Compound, Symmetry, Case, Theory, Remark, Result
tetragonal Rh2InSn, I4/mmm, "(100) facet, film thickness 8.7 Å", SCAN+rVV10, -, density of electronic states g(E) within roughly 0.2 eV on either side of the Fermi level 0.546 states/eV per atom
Zr3Se2, I4/mmm, "(100) surface, 7.3 Å film", TASK, -, density of electronic states g(E) within roughly 0.2 eV on either side of the Fermi level 0.950 states/eV per atom
trigonal Zn3S2Te, P3m1, -, PET-OMat-S (machine-learned potential), -, ΔHf -0.64 eV/atom
Sr2PdAg, -, "(110)-oriented film, ca. 13 Å thick, outermost silver exchanged for lithium", HSE06 hybrid DFT, doubtful, density of electronic states g(E) within roughly 0.2 eV on either side of the Fermi level 0.464 states/eV per atom
cubic V3SbRh12, Im-3m, -, r2SCAN meta-GGA, -, ΔHf -0.38 eV/atom
tetragonal TaNi7As2, I4/mmm, "point defect Ta_{Ni}^{0} (12-fold site), relative to the pure elements, supercell of 50 atoms", HSE06 hybrid DFT, doubtful: it includes the strain energy of another functional's geometry, E_form 0.96 eV
monoclinic Sc2CoSiGe, C2/m, "(010) facet, film thickness 7.9 Å", DFT-LDA, -, work function 4.18 eV
monoclinic TiPtCoCu, P21/m, -, r2SCAN meta-GGA, -, theoretical density 11.67 g/cm3; avg. NN distance rNN 2.476 angstrom; a-axis length 4.748 angstrom; b 4.284 angstrom; unit-cell parameter c 5.115 angstrom; lattice angle β of the conventional cell 90.24 °
NaLuSe2, R-3m, -, HSE06 hybrid DFT, -, ΔHf -1.88 eV/atom
ScZr2Al3, Imma, -, r2SCAN meta-GGA, -, volume 19.2 Å3/atom
monoclinic WPt4Cu3, C2/m, "point defect Cu_{Pt}^{0}, supercell of 32 atoms", r2SCAN+SOC, -, density of electronic states g(E) within roughly 0.4 eV on either side of the Fermi level 0.492 states/eV per atom
Ti3GaC, Pm-3m, -, r2SCAN meta-GGA, -, a-axis length 4.146 angstrom